{"compound": "Ni5Pd", "space_group": "Cmmm, orthorhombic", "method": "DFT-r2SCAN", "remark": "metallic, and in good metals electrons carry most of the heat", "Pugh's ductility index (B/G)": 2.28, "vl [km/s]": 5.83, "shear sound velocity [km/s]": 3.07, "mean acoustic wave velocity [km/s]": 3.43, "Debye characteristic temperature [K]": 454, "glass limit of κ_lat [W/m·K]": 1.3}
{"compound": "Ag4TeS5", "space_group": "I4/m", "method": "DFT-r2SCAN", "remark": "metallic, and in good metals electrons carry most of the heat", "Pugh's ductility index (B/G)": 3.14, "vl [km/s]": 4.10, "shear sound velocity [km/s]": 1.94, "mean acoustic wave velocity [km/s]": 2.18, "Debye characteristic temperature [K]": 242, "glass limit of κ_lat [W/m·K]": 0.61}
{"compound": "BaCa2CoF8", "space_group": "P2/m, monoclinic", "method": "r2SCAN+U", "Pugh's ductility index (B/G)": 2.70, "vl [km/s]": 5.29, "shear sound velocity [km/s]": 2.63, "mean acoustic wave velocity [km/s]": 2.96, "Debye characteristic temperature [K]": 363, "glass limit of κ_lat [W/m·K]": 1.0}
{"compound": "HfTi3As2", "space_group": "I4mm", "method": "DFT-r2SCAN", "remark": "metallic, and in good metals electrons carry most of the heat", "Pugh's ductility index (B/G)": 2.07, "vl [km/s]": 5.55, "shear sound velocity [km/s]": 3.01, "mean acoustic wave velocity [km/s]": 3.36, "Debye characteristic temperature [K]": 392, "glass limit of κ_lat [W/m·K]": 0.99}